Computed values

Lu-Pd-In compound LuPdIn (P-62m), r2SCAN-optimized geometry by LAK + Boltzmann transport with a constant mean free path (remark: the same calculation in r2SCAN missed its lab check; the mean Hall coefficient's sign depends on the scattering that is assumed; so anisotropic that a polycrystal's value can lie far from the mean) -> weak-field ordinary Hall coefficient at 295 K with the magnetic field along the a axis 0.524 ×10⁻¹⁰ m³/C, low-field ordinary Hall coeff. (295 K, B ∥ c, n-type negative) -2.95 ×10⁻¹⁰ m³/C, orientationally averaged weak-field ordinary Hall coefficient at 295 K -0.635 ×10⁻¹⁰ m³/C
B2 ScAl (Pm-3m) by RPBE + Boltzmann transport with electron-phonon scattering (remark: the same calculation in r2SCAN missed its lab check on Hall coefficients for a constant mean free path) -> ordinary Hall coefficient R0 in the weak-field limit at 295 K (negative for electron-like carriers) -0.792 ×10⁻¹⁰ m³/C, lattice-scattering-limited Hall mobility at 295 K 4.7 cm² V⁻¹ s⁻¹
Ir-In compound IrIn3 (P4_2/mnm), r2SCAN-optimized geometry by r2SCAN + Boltzmann transport with a constant relaxation time (remark: this method missed its lab check on Hall coefficients for a constant mean free path; the mean Hall coefficient's sign depends on the scattering that is assumed) -> weak-field ordinary Hall coefficient at 295 K with the magnetic field along the a axis -1.03 ×10⁻¹⁰ m³/C, low-field ordinary Hall coeff. (295 K, B ∥ c, n-type negative) -23.1 ×10⁻¹⁰ m³/C, orientationally averaged weak-field ordinary Hall coefficient at 295 K -8.39 ×10⁻¹⁰ m³/C
Tl2PdSe2 (Pbam), r2SCAN structure, axes c < a < b by r2SCAN + Boltzmann transport with a constant mean free path (remark: this method missed its lab check; without dispersion, so weakly bound layers or chains may lie too far apart; its Fermi surface is small, so slight doping could change this greatly; it has a gap, or nearly one, in some functional, so may be no metal; so anisotropic that a polycrystal's value can lie far from the mean) -> weak-field ordinary Hall coefficient at 295 K with the magnetic field along the a axis -273 ×10⁻¹⁰ m³/C, weak-field ordinary Hall coefficient at 295 K with the magnetic field along the b axis -1530 ×10⁻¹⁰ m³/C, low-field ordinary Hall coeff. (295 K, B ∥ c, n-type negative) -215 ×10⁻¹⁰ m³/C, orientationally averaged weak-field ordinary Hall coefficient at 295 K -672 ×10⁻¹⁰ m³/C
B2 PdCu (Pm-3m), r2SCAN structure by r2SCAN + Boltzmann transport with a constant mean free path (remark: this method missed its lab check; the mean Hall coefficient's sign depends on the scattering that is assumed) -> ordinary Hall coefficient R0 in the weak-field limit at 295 K (negative for electron-like carriers) 1.40 ×10⁻¹⁰ m³/C
monoclinic CoSb2 (P21/c), r2SCAN structure, axes b < a < c by r2SCAN + spin-orbit coupling + Boltzmann transport with a constant mean free path (remark: the same calculation in r2SCAN missed its lab check; its Fermi surface is small, so slight doping could change this greatly; a component's sign depends on the scattering that is assumed) -> orientationally averaged weak-field ordinary Hall coefficient at 295 K 64.7 ×10⁻¹⁰ m³/C
niobium nickel phosphide NbNiP2 (Pnma), DFT-r2SCAN optimised structure, b0 < a0 < c0 by HSE06 + Boltzmann transport with a constant mean free path (remark: the same calculation in r2SCAN missed its lab check) -> weak-field ordinary Hall coefficient at 295 K with the magnetic field along the a axis 10.9 ×10⁻¹⁰ m³/C, weak-field ordinary Hall coefficient at 295 K with the magnetic field along the b axis 3.36 ×10⁻¹⁰ m³/C, low-field ordinary Hall coeff. (295 K, B ∥ c, n-type negative) 1.68 ×10⁻¹⁰ m³/C, orientationally averaged weak-field ordinary Hall coefficient at 295 K 5.30 ×10⁻¹⁰ m³/C
A15 Mo3Os, r2SCAN-optimized geometry by PBEsol + Boltzmann transport with a constant relaxation time (remark: the same calculation in r2SCAN missed its lab check on Hall coefficients for a constant mean free path; the mean Hall coefficient's sign depends on the scattering that is assumed) -> ordinary Hall coefficient R0 in the weak-field limit at 295 K (negative for electron-like carriers) -1.08 ×10⁻¹⁰ m³/C
Sr-Pt-In compound Sr2Pt2In (C2/c), r²SCAN geometry, b < c < a setting by PBEsol + Boltzmann transport with a constant relaxation time (remark: the same calculation in r2SCAN missed its lab check on Hall coefficients for a constant mean free path; a component's sign depends on the scattering that is assumed) -> orientationally averaged weak-field ordinary Hall coefficient at 295 K -7.81 ×10⁻¹⁰ m³/C
Re2C (P63/mmc), r2SCAN structure by LAK + Boltzmann transport with a constant mean free path (remark: the same calculation in r2SCAN missed its lab check; so anisotropic that a polycrystal's value can lie far from the mean) -> weak-field ordinary Hall coefficient at 295 K with the magnetic field along the a axis 0.730 ×10⁻¹⁰ m³/C, low-field ordinary Hall coeff. (295 K, B ∥ c, n-type negative) -2.19 ×10⁻¹⁰ m³/C, orientationally averaged weak-field ordinary Hall coefficient at 295 K -0.244 ×10⁻¹⁰ m³/C
Y-Ag-Sn compound YAgSn (P6_3mc), r2SCAN-optimized geometry by r2SCAN + Boltzmann transport with a constant mean free path (remark: this method missed its lab check; the mean Hall coefficient's sign depends on the scattering that is assumed; the bands' parts of the mean Hall coefficient nearly cancel, so unequal scattering could change even its sign; so anisotropic that a polycrystal's value can lie far from the mean) -> weak-field ordinary Hall coefficient at 295 K with the magnetic field along the a axis -35.2 ×10⁻¹⁰ m³/C, low-field ordinary Hall coeff. (295 K, B ∥ c, n-type negative) 8.49 ×10⁻¹⁰ m³/C, orientationally averaged weak-field ordinary Hall coefficient at 295 K -20.6 ×10⁻¹⁰ m³/C
Mg2Ir5GeB2 (P4/mbm), r2SCAN-optimized geometry by r2SCAN + Boltzmann transport with a constant relaxation time (remark: this method missed its lab check on Hall coefficients for a constant mean free path; a component's sign depends on the scattering that is assumed; so anisotropic that a polycrystal's value can lie far from the mean) -> weak-field ordinary Hall coefficient at 295 K with the magnetic field along the a axis 3.05 ×10⁻¹⁰ m³/C, low-field ordinary Hall coeff. (295 K, B ∥ c, n-type negative) 5.71 ×10⁻¹⁰ m³/C, orientationally averaged weak-field ordinary Hall coefficient at 295 K 3.93 ×10⁻¹⁰ m³/C
Heusler ScNi2Sn (Fm-3m), r2SCAN-optimized geometry by PBEsol + Boltzmann transport with a constant relaxation time (remark: the same calculation in r2SCAN missed its lab check on Hall coefficients for a constant mean free path) -> ordinary Hall coefficient R0 in the weak-field limit at 295 K (negative for electron-like carriers) 3.01 ×10⁻¹⁰ m³/C
Ni-Ga compound Ni13Ga9 (C2/m), r²SCAN geometry, b < c < a setting by LAK + Boltzmann transport with a constant mean free path (remark: the same calculation in r2SCAN missed its lab check) -> orientationally averaged weak-field ordinary Hall coefficient at 295 K -0.506 ×10⁻¹⁰ m³/C
Pt-Ga compound Pt3Ga (I4/mcm), r2SCAN-optimized geometry by r2SCAN + Boltzmann transport with a constant relaxation time (remark: this method missed its lab check on Hall coefficients for a constant mean free path; the lattice has imaginary phonons at 295 K in one or more functionals; the mean Hall coefficient's sign depends on the scattering that is assumed) -> weak-field ordinary Hall coefficient at 295 K with the magnetic field along the a axis 0.035 ×10⁻¹⁰ m³/C, low-field ordinary Hall coeff. (295 K, B ∥ c, n-type negative) 1.19 ×10⁻¹⁰ m³/C, orientationally averaged weak-field ordinary Hall coefficient at 295 K 0.420 ×10⁻¹⁰ m³/C
Sc-Au compound ScAu4 (I4/m), r2SCAN-optimized geometry by r2SCAN + spin-orbit coupling + Boltzmann transport with a constant mean free path (remark: the same calculation in r2SCAN missed its lab check; a component's sign depends on the scattering that is assumed) -> weak-field ordinary Hall coefficient at 295 K with the magnetic field along the a axis 4.17 ×10⁻¹⁰ m³/C, low-field ordinary Hall coeff. (295 K, B ∥ c, n-type negative) 0.589 ×10⁻¹⁰ m³/C, orientationally averaged weak-field ordinary Hall coefficient at 295 K 2.98 ×10⁻¹⁰ m³/C
La-Zn-Ga compound LaZnGa (P6_3/mmc), r2SCAN-optimized geometry by r2SCAN + Boltzmann transport with a constant mean free path (remark: this method missed its lab check; the mean Hall coefficient's sign depends on the scattering that is assumed; the bands' parts of the mean Hall coefficient nearly cancel, so unequal scattering could change even its sign) -> weak-field ordinary Hall coefficient at 295 K with the magnetic field along the a axis -0.308 ×10⁻¹⁰ m³/C, low-field ordinary Hall coeff. (295 K, B ∥ c, n-type negative) -1.39 ×10⁻¹⁰ m³/C, orientationally averaged weak-field ordinary Hall coefficient at 295 K -0.668 ×10⁻¹⁰ m³/C
B2 LuMg (Pm-3m), r2SCAN structure by r2SCAN + spin-orbit coupling + Boltzmann transport with a constant mean free path (remark: the same calculation in r2SCAN missed its lab check; the mean Hall coefficient's sign depends on the scattering that is assumed) -> ordinary Hall coefficient R0 in the weak-field limit at 295 K (negative for electron-like carriers) 0.088 ×10⁻¹⁰ m³/C
lanthanum iridium germanide LaIrGe (I4_1md), r2SCAN-optimized geometry by r2SCAN + Boltzmann transport with a constant relaxation time (remark: this method missed its lab check on Hall coefficients for a constant mean free path) -> weak-field ordinary Hall coefficient at 295 K with the magnetic field along the a axis 5.77 ×10⁻¹⁰ m³/C, low-field ordinary Hall coeff. (295 K, B ∥ c, n-type negative) -2.29 ×10⁻¹⁰ m³/C, orientationally averaged weak-field ordinary Hall coefficient at 295 K 3.08 ×10⁻¹⁰ m³/C
L12 ScGa3 (Pm-3m) by r2SCAN + Boltzmann transport with electron-phonon scattering (remark: this method missed its lab check on Hall coefficients for a constant mean free path) -> ordinary Hall coefficient R0 in the weak-field limit at 295 K (negative for electron-like carriers) -2.78 ×10⁻¹⁰ m³/C, lattice-scattering-limited Hall mobility at 295 K 22 cm² V⁻¹ s⁻¹
Ba-Bi compound Ba2Bi3 (Immm), crystal structure from r²SCAN, cell edges a, b, c in order of increasing length by r2SCAN + Boltzmann transport with a constant mean free path (remark: this method missed its lab check; without dispersion, so weakly bound layers or chains may lie too far apart; a component's sign depends on the scattering that is assumed; so anisotropic that a polycrystal's value can lie far from the mean) -> weak-field ordinary Hall coefficient at 295 K with the magnetic field along the a axis 4.36 ×10⁻¹⁰ m³/C, weak-field ordinary Hall coefficient at 295 K with the magnetic field along the b axis 30.8 ×10⁻¹⁰ m³/C, low-field ordinary Hall coeff. (295 K, B ∥ c, n-type negative) 7.40 ×10⁻¹⁰ m³/C, orientationally averaged weak-field ordinary Hall coefficient at 295 K 14.2 ×10⁻¹⁰ m³/C
YPd2Ga (Pnma), r2SCAN structure, axes c < b < a by r2SCAN + spin-orbit coupling + Boltzmann transport with a constant relaxation time (remark: the same calculation in r2SCAN missed its lab check on Hall coefficients for a constant mean free path) -> weak-field ordinary Hall coefficient at 295 K with the magnetic field along the a axis 0.980 ×10⁻¹⁰ m³/C, weak-field ordinary Hall coefficient at 295 K with the magnetic field along the b axis 2.42 ×10⁻¹⁰ m³/C, low-field ordinary Hall coeff. (295 K, B ∥ c, n-type negative) 2.67 ×10⁻¹⁰ m³/C, orientationally averaged weak-field ordinary Hall coefficient at 295 K 2.02 ×10⁻¹⁰ m³/C
Sr-Cu compound SrCu (P6_3/mmc), r2SCAN-optimized geometry by r2SCAN + Boltzmann transport with a constant mean free path (remark: this method missed its lab check; without dispersion, so weakly bound layers or chains may lie too far apart; the bands' parts of the mean Hall coefficient nearly cancel, so unequal scattering could change even its sign) -> weak-field ordinary Hall coefficient at 295 K with the magnetic field along the a axis -4.51 ×10⁻¹⁰ m³/C, low-field ordinary Hall coeff. (295 K, B ∥ c, n-type negative) 3.52 ×10⁻¹⁰ m³/C, orientationally averaged weak-field ordinary Hall coefficient at 295 K -1.83 ×10⁻¹⁰ m³/C
La3Ni2B2N3 (I4/mmm), r2SCAN structure by r2SCAN + spin-orbit coupling + Boltzmann transport with a constant relaxation time (remark: the same calculation in r2SCAN missed its lab check on Hall coefficients for a constant mean free path; so anisotropic that a polycrystal's value can lie far from the mean) -> weak-field ordinary Hall coefficient at 295 K with the magnetic field along the a axis -5.14 ×10⁻¹⁰ m³/C, low-field ordinary Hall coeff. (295 K, B ∥ c, n-type negative) -1.58 ×10⁻¹⁰ m³/C, orientationally averaged weak-field ordinary Hall coefficient at 295 K -3.96 ×10⁻¹⁰ m³/C
barium palladium phosphide BaPd2P4 (I4/mmm), r2SCAN-optimized geometry by HSE06 + Boltzmann transport with a constant mean free path (remark: the same calculation in r2SCAN missed its lab check) -> weak-field ordinary Hall coefficient at 295 K with the magnetic field along the a axis 14.7 ×10⁻¹⁰ m³/C, low-field ordinary Hall coeff. (295 K, B ∥ c, n-type negative) 34.5 ×10⁻¹⁰ m³/C, orientationally averaged weak-field ordinary Hall coefficient at 295 K 21.3 ×10⁻¹⁰ m³/C
silver bismuth sulfide AgBi6S9 (C2/m), DFT-r2SCAN optimised structure, b0 < a0 < c0 by HSE06 + Boltzmann transport with a constant relaxation time (remark: the same calculation in r2SCAN missed its lab check on Hall coefficients for a constant mean free path; without dispersion, so weakly bound layers or chains may lie too far apart; a component's sign depends on the scattering that is assumed; so anisotropic that a polycrystal's value can lie far from the mean; numerically unsure, as it hardly conducts in one direction) -> orientationally averaged weak-field ordinary Hall coefficient at 295 K -32.9 ×10⁻¹⁰ m³/C
NiAs-type PtBi, r2SCAN-optimized geometry by HSE06 + Boltzmann transport with a constant relaxation time (remark: the same calculation in r2SCAN missed its lab check on Hall coefficients for a constant mean free path) -> weak-field ordinary Hall coefficient at 295 K with the magnetic field along the a axis -0.823 ×10⁻¹⁰ m³/C, low-field ordinary Hall coeff. (295 K, B ∥ c, n-type negative) -1.03 ×10⁻¹⁰ m³/C, orientationally averaged weak-field ordinary Hall coefficient at 295 K -0.892 ×10⁻¹⁰ m³/C
Hf-Ni compound Hf2Ni (I4/mcm) by r2SCAN + Boltzmann transport with electron-phonon scattering (remark: this method missed its lab check on Hall coefficients for a constant mean free path) -> weak-field ordinary Hall coefficient at 295 K with the magnetic field along the a axis 6.45 ×10⁻¹⁰ m³/C, low-field ordinary Hall coeff. (295 K, B ∥ c, n-type negative) 4.97 ×10⁻¹⁰ m³/C, orientationally averaged weak-field ordinary Hall coefficient at 295 K 5.96 ×10⁻¹⁰ m³/C, phonon-limited Hall mobility at 295 K from direction-averaged transport coefficients 5.9 cm² V⁻¹ s⁻¹
TiRe (Pm-3m), r2SCAN structure by LAK + Boltzmann transport with a constant relaxation time (remark: the same calculation in r2SCAN missed its lab check on Hall coefficients for a constant mean free path) -> ordinary Hall coefficient R0 in the weak-field limit at 295 K (negative for electron-like carriers) 1.29 ×10⁻¹⁰ m³/C
MoPt2-type WPt2, crystal structure from r²SCAN, cell edges a, b, c in order of increasing length by LAK + Boltzmann transport with a constant mean free path (remark: the same calculation in r2SCAN missed its lab check; so anisotropic that a polycrystal's value can lie far from the mean) -> weak-field ordinary Hall coefficient at 295 K with the magnetic field along the a axis 2.37 ×10⁻¹⁰ m³/C, weak-field ordinary Hall coefficient at 295 K with the magnetic field along the b axis -0.090 ×10⁻¹⁰ m³/C, low-field ordinary Hall coeff. (295 K, B ∥ c, n-type negative) 1.49 ×10⁻¹⁰ m³/C, orientationally averaged weak-field ordinary Hall coefficient at 295 K 1.26 ×10⁻¹⁰ m³/C
tantalum telluride Ta2Te3 (C2/m), r²SCAN geometry, b < c < a setting by HSE06 + Boltzmann transport with a constant mean free path (remark: the same calculation in r2SCAN missed its lab check; without dispersion, so weakly bound layers or chains may lie too far apart; so anisotropic that a polycrystal's value can lie far from the mean) -> orientationally averaged weak-field ordinary Hall coefficient at 295 K -11.5 ×10⁻¹⁰ m³/C
Y-Al compound YAl (Pm-3m), r2SCAN-optimized geometry by PBEsol + Boltzmann transport with a constant mean free path (remark: the same calculation in r2SCAN missed its lab check) -> ordinary Hall coefficient R0 in the weak-field limit at 295 K (negative for electron-like carriers) -4.64 ×10⁻¹⁰ m³/C